The (131) surface of TaNb5C6 [C2/m] was studied in r2SCAN meta-GGA, where its surface formation energy equals 1.59 J m⁻².
Within r2SCAN meta-GGA, ordered Mg0.5Zn0.5S(10-13) surface [P3m1, #156] (remark: may be polar) is found to have a surface formation energy of 0.66 J m⁻².
Within r2SCAN meta-GGA, dititanium trioxide(130) surface [Immm, #71] is found to have a surface formation energy of 0.95 J m⁻².
Within r2SCAN meta-GGA, Ti2Ga2O7(021) surface [C2/c, #15] is found to have a surface formation energy of 0.67 J m⁻².
The (010) surface of Ga2AlN3 [Imm2] was studied in r2SCAN meta-GGA, where its surface formation energy equals 2.04 J m⁻².
Within r²SCAN+U, the (310) surface of Ni2SiO4 [Fd-3m] is found to have a surface formation energy of 1.91 J m⁻².
Within r²SCAN+rVV10, Sn2HfMg2Se8(001) surface [C2/m, #12] (remark: may be polar) is found to have a surface formation energy of 0.54 J m⁻².
Within r²SCAN+rVV10, the (112) surface of BaSrBiInSeS4 [Cmc21] is found to have a surface formation energy of 0.69 J m⁻².
Within r2SCAN meta-GGA, the (01-18) surface of ScAl7O12 [R-3] is found to have a surface formation energy of 1.70 J m⁻².
Ca2SrN2(100) surface [Pbcn, #60] was studied in r²SCAN+U, where its surface formation energy equals 0.81 J m⁻².
Pd2NiTe2(112) surface [C2, #5] (spin polarization neglected) was studied in r2SCAN meta-GGA, where its surface formation energy equals 0.60 J m⁻².
Ti2HfSi6(133) surface [Cmcm, #63] was studied in r2SCAN meta-GGA, where its surface formation energy equals 1.60 J m⁻².
Within r2SCAN meta-GGA, PtIrMo3B3(0001) surface [R3m, #160] is found to have a surface formation energy of 1.63 J m⁻².
Within r2SCAN meta-GGA, Ir2GaO6(100) surface [P42/mnm, #136] is found to have a surface formation energy of 1.96 J m⁻².
tricopper phosphide(310) surface [I-43d, #220] was studied in r2SCAN meta-GGA, where its surface formation energy equals 1.14 J m⁻².
Within r2SCAN meta-GGA, VIn2KN4(10-10) surface [P3121, #152] is found to have a surface formation energy of 1.40 J m⁻².
B37N35(100) surface [P1, #1] was studied in r2SCAN meta-GGA, where its surface formation energy equals 1.44 J m⁻².
NiZr6Sb2(21-30) surface [P-62m, #189] (spin polarization neglected) was studied in r2SCAN meta-GGA, where its surface formation energy equals 1.70 J m⁻².
Na2CaC2O6(211) surface [P-4, #81] was studied in r2SCAN meta-GGA, where its surface formation energy equals 0.50 J m⁻².
Within r2SCAN meta-GGA, ZnBiLaBaO6(010) surface [Pc, #7] is found to have a surface formation energy of 1.02 J m⁻².
Cd2Mg2Ba4SbAs3F4(112) surface [Cmm2, #35] was studied in r2SCAN meta-GGA, where its surface formation energy equals 0.62 J m⁻².
Ag2Pt6CaNaB2(10-10) surface [P6/mmm, #191] was studied in r2SCAN meta-GGA, where its surface formation energy equals 1.42 J m⁻².
Ir12Co12Mn2B(11-20) surface [P3, #143] was studied in r2SCAN meta-GGA, where its surface formation energy equals 2.44 J m⁻².
Within r2SCAN meta-GGA, rutile hafnium dioxide(100) surface is found to have a surface formation energy of 1.49 J m⁻².
Ir6Ca4O19(110) surface [I23, #197] was studied in r2SCAN meta-GGA, where its surface formation energy equals 1.10 J m⁻².
The (10-10) surface of Ni3Sn [P63/mmc] (no spin) was studied in r2SCAN meta-GGA, where its surface formation energy equals 1.47 J m⁻².
The (001) surface of Th3Tl5 [Cmcm] was studied in r²SCAN+rVV10, where its surface formation energy equals 1.23 J m⁻².
CaC2-type barium dioxide(001) surface was studied in r²SCAN+U+rVV10, where its surface formation energy equals 0.49 J m⁻².
Within r²SCAN+rVV10, WSr6O6F6(01-12) surface [R-3, #148] is found to have a surface formation energy of 0.86 J m⁻².
Within DFT-LDA, MoTe(14-50) surface [P63/m, #176] is found to have a surface formation energy of 0.05 J m⁻².
Within r2SCAN meta-GGA, the (101) surface of NaAgScInO4 [P21/m] is found to have a surface formation energy of 0.80 J m⁻².
Within r2SCAN meta-GGA, the (023) surface of KCuPtS3 [Cmcm] (remark: perhaps lowered by a distortion) is found to have a surface formation energy of 0.41 J m⁻².